Calculated properties

Calculations on a single W atom adsorbed on a suspended 2H-MoS$_{2}$ monolayer with HSE (remark: the same atoms are lower as another defect; such sites, shapes and spins missed their lab check) yield a d$_{min}$(W–S) in charge state -1 of 2.29 Å and a q$_{Bader}$(W), charge state -1 of 0.97 e.
Calculations on a tungsten substitutional on hafnium ($\mathrm{W_{Hf}}$) in 1T-hafnium disulfide (P$\bar{3}$m1, No. 164) with HSE yield a nearest-neighbour distance d$_{NN}$ of W (neighbour: S), charge -1 of 2.50 Å and a displacement of W from the lattice site in charge state -1 of 0.00 Å.